Simulation summary

Ti6Si2BC (space group C2/m); TM; DOS near EF (about ±0.2 eV) 0.649 states/eV per atom
CaAgBi2 (space group P4/nmm); HSE12; computed Eg 0.00 eV